Simulation summary

Crystal; Case; Functional; Remark; Result
the gas-phase reaction Ge(dmamp)2 + NH3 → Ge(NH2)(dmamp) + Hdmamp; dmamp: 1-dimethylamino-2-methyl-2-propoxo; ωB97M(2)//PBE0-D3(BJ); "not checked against measurements; the barrier from the reactants' complex may be much higher"; activation enthalpy at 298 K (one step, from separated reactants) 96.4 kJ/mol
gas-phase reaction Si(NMe2)3(NEt2) → SiH(NMe2)3 + EtN=CHMe; -; ωB97M(2)//PBE0-D3(BJ); not checked against measurements; activation enthalpy at 298 K (one step) 309.1 kJ/mol